First-principles data

* clean cation-polar (A) GaAs(111)-2×2 surface, neutral Si atom on As's site, 1.66 nm² cell: rev-vdW-DF2//r²SCAN+rVV10 (remark: r2SCAN+rVV10 missed its lab check; a carrier lies partly on the slab's underside) segregation energy from layer 6 to a fourfold site in layer 2, negative if favored 0.03 eV, layer-6-to-layer-2 threefold-site segregation energy, negative if favourable 0.26 eV, segregation energy from layer 6 to layer 4, negative if favorable -0.03 eV